{"formula": "ZrNb2MoN4", "sg": "P3m1", "case": "neutral missing N atom (next to 3 Mo and 3 Nb), 32-atom host supercell, chemical potentials taken from the elemental phases", "xc": "PBEsol", "defect formation enthalpy ΔH_f [eV]": 1.37}
{"formula": "Ga7AlN6P2", "sg": "P3m1", "case": "neutral native Al interstitial, 48-atom host supercell, chemical potentials taken from the elemental phases", "xc": "r2SCAN", "defect formation enthalpy ΔH_f [eV]": 1.14}
{"formula": "Zr4GaSnN2", "sg": "P-6m2", "case": "neutral missing Sn atom, 32-atom host supercell, chemical potentials taken from the elemental phases", "xc": "SevenNet-l3i5 (machine-learned potential)", "defect formation enthalpy ΔH_f [eV]": 1.72}
{"formula": "Pb7Se3Te4", "sg": "P1", "case": "neutral missing Te atom (site 1 of 4), 42-atom host supercell, chemical potentials taken from the elemental phases", "xc": "r²SCAN+SOC", "remark": "doubtful: it includes the strain energy of another functional's geometry", "defect formation enthalpy ΔH_f [eV]": 1.95}
{"formula": "ZrCo3Ni3Ge6", "sg": "P31m", "case": "neutral missing Co atom, 39-atom host supercell, chemical potentials taken from the elemental phases", "xc": "r²SCAN+rVV10", "defect formation enthalpy ΔH_f [eV]": 0.73}
{"formula": "TlPdF3", "sg": "Pm-3m", "case": "neutral missing Pd atom, 40-atom host supercell, chemical potentials taken from the elemental phases", "xc": "HSE06", "remark": "doubtful: it includes the strain energy of another functional's geometry", "defect formation enthalpy ΔH_f [eV]": -2.18}
{"formula": "Mg2ZnBN3", "sg": "P6_3/mmc", "case": "neutral missing B atom, 42-atom host supercell, chemical potentials taken from the elemental phases", "xc": "PBEsol", "defect formation enthalpy ΔH_f [eV]": 5.27}
{"formula": "MnPtCu2", "sg": "P4/mmm", "case": "neutral Mn antisite on the Pt site, 32-atom host supercell, chemical potentials taken from the elemental phases", "xc": "BEEF-vdW", "remark": "doubtful: it includes the strain energy of another functional's geometry", "defect formation enthalpy ΔH_f [eV]": 1.40}
{"formula": "IrRhZnSi", "sg": "F-43m", "case": "neutral Zn antisite on the Si site, 64-atom host supercell, chemical potentials taken from the elemental phases", "xc": "AM05", "remark": "doubtful: it includes the strain energy of another functional's geometry", "defect formation enthalpy ΔH_f [eV]": -0.03}
{"formula": "Zr4CuN2", "sg": "P2_1/m", "case": "neutral missing Zr atom (3-fold site), 28-atom host supercell, chemical potentials taken from the elemental phases", "xc": "SevenNet-0 (machine-learned potential)", "defect formation enthalpy ΔH_f [eV]": 2.55}
{"formula": "Hf3Ti7Ga3Sb3", "sg": "P-62m", "case": "neutral Ga antisite on the Sb site, 32-atom host supercell, chemical potentials taken from the elemental phases", "xc": "HSE06", "remark": "doubtful: it includes the strain energy of another functional's geometry", "defect formation enthalpy ΔH_f [eV]": 0.34}
{"formula": "ScAg2Sb", "sg": "P4/mmm", "case": "neutral Sb vacancy, 32-atom cell, from the pure elements", "xc": "r²SCAN-L", "remark": "doubtful: it includes the strain energy of another functional's geometry", "defect formation enthalpy ΔH_f [eV]": 2.30}
{"formula": "HfNi9Si2", "sg": "P4/mmm", "case": "neutral missing Hf atom, 48-atom host supercell, chemical potentials taken from the elemental phases", "xc": "r2SCAN", "defect formation enthalpy ΔH_f [eV]": 4.03}
{"formula": "CsMnVCl6", "sg": "P312", "case": "neutral Cs interstitial, 27-atom cell, from the pure elements", "xc": "r2SCAN", "remark": "doubtful: the reference from which the result counts may be unsound", "defect formation enthalpy ΔH_f [eV]": -3.10}
{"formula": "Zr5Ge3O", "sg": "P6_3/mcm", "case": "neutral missing Zr atom (17-fold site), 36-atom host supercell, chemical potentials taken from the elemental phases", "xc": "PBEsol", "defect formation enthalpy ΔH_f [eV]": 2.83}
{"formula": "GaBNP", "case": "neutral missing N atom in a sheet, 32-atom host supercell, chemical potentials taken from the elemental phases", "xc": "MACE-MPA-0 (machine-learned potential)", "defect formation enthalpy ΔH_f [eV]": 1.93}